## ordered Sn0.25Ge0.125Si0.625 [Cmm2]
GFN1-xTB (tight binding) results
K0: 71 GPa